DFT results

HSE06 run on CaMn3O4 [Pmn21] finished: volume = 14 A^3/atom
r2SCAN run on Ga5Si [R-3m] finished: volume = 21 A^3/atom
r2SCANh run on Cu2OsTaO6 [R-3] finished: volume = 11 A^3/atom
r2SCAN+rVV10 run on MgMnFeS3 [P4/nmm] finished: volume = 18 A^3/atom
HSEsol run on CsK2LiGe4 [Pnma] finished: volume = 31 A^3/atom
r2SCAN run on LuFe3 [R-3m] finished: volume = 15 A^3/atom
r2SCAN run on Ba3RuP3 [Cmce] finished: volume = 30 A^3/atom
r2SCAN run on Sc2Mn3Ni [R-3m] finished: volume = 16 A^3/atom
r2SCAN run on Sc2MoO5 [P63/mmc] finished: volume = 12 A^3/atom
r2SCAN+U run on Cu4VO4 [C2/c] finished: volume = 11 A^3/atom
r2SCAN+U run on NiScO2 [R-3m] finished: volume = 13 A^3/atom
r2SCAN run on CaCuSF [P4/nmm] finished: volume = 15 A^3/atom
r2SCAN+rVV10 run on Ge2WSe7 [C2] finished: volume = 27 A^3/atom
r2SCAN+U run on Li3Fe2O5 [Cc] finished: volume = 9 A^3/atom
r2SCAN run on LiBa2Al(BF4)2F6 [R3] finished: volume = 13 A^3/atom
r2SCAN run on InThMo2N5 [R3] finished: volume = 13 A^3/atom
r2SCAN+rVV10 run on Zr2SnO6 [P42/mnm] finished: volume = 13 A^3/atom
HSE06 run on BiTiOsO6 [P1] finished: volume = 15 A^3/atom
HSE06 run on La2CuTiO6 [C2/c] finished: volume = 13 A^3/atom
r2SCAN run on LiSrP [F-43m] finished: volume = 26 A^3/atom
r2SCAN run on NbCrPt5 [P6/mmm] finished: volume = 16 A^3/atom
r2SCAN run on Ti4Mn4Al [R-3] finished: volume = 15 A^3/atom
r2SCAN+U run on CaBiFeO4 [Pca21] finished: volume = 13 A^3/atom
r2SCAN run on Fe3Ge2 [R-3m] finished: volume = 14 A^3/atom